Calculated properties

With PET-OMAD-S (machine-learned potential), we obtain for AuInSn (space group P4/nmm, no. 129) a min. optical phonon freq. at Γ (imag. as negative) of 31.13 cm-1.
Calculations on Bi₂AuK₄Rb (space group R3̄m, rhombohedral) with MACE-MPA-0+D3(BJ) (machine-learned potential) yield a min. optical phonon freq. at Γ (imag. as negative) of 29.64 cm-1.